Calculations on Mo6NbTi (Amm2) with BEEF-vdW yield a DOS within ~0.4 eV of EF of 0.650 states/eV per atom.
Calculations on AgAu6 (P4/mmm) with r2SCAN yield a DOS within ~0.4 eV of EF of 0.234 states/eV per atom.
With r2SCAN+rVV10, we obtain for In substituting for Mg in Mg3Rh3Ge (R-3m) (1 in 12) a DOS within ~0.4 eV of EF of 0.242 states/eV per atom.
With LAK, we obtain for AlCuIrPt (F-43m) (remark: doubtful) a DOS within ~0.4 eV of EF of 0.369 states/eV per atom.
With N12, we obtain for a neutral Sc vacancy in Y2ScZn (P4mm) (32-atom cell) a DOS within ~0.4 eV of EF of 1.325 states/eV per atom.
Calculations on As substituting for Si in Ca4Al3Si (Pmm2) (1 in 4) with r2SCAN+SOC yield a DOS within ~0.4 eV of EF of 0.514 states/eV per atom.
Calculations on Bi3In3Ni4 (Pm) with HSE06 yield a DOS within ~0.4 eV of EF of 0.406 states/eV per atom, a VRH shear modulus G of 11.21 GPa, a Young's modulus E in the Hill approximation of 32.01 GPa and a Poisson's ratio (Voigt–Reuss–Hill average) of 0.428.
Calculations on a neutral Sc-on-Ag antisite in Mg2Sc2Au2AgZn (P-4m2) (32-atom cell) with HSE06 yield a DOS within ~0.4 eV of EF of 0.432 states/eV per atom.